compound; symmetry; method; result
CsKPd2F6; Fm-3m; HSE06; "calculated least direct gap 4.02 eV; density 5.04 g/cm³"
Cu2BH3S4; P1; HSEsol; "calculated least direct gap 3.57 eV; density 3.42 g/cm³; energy above competing phases 6 meV/atom"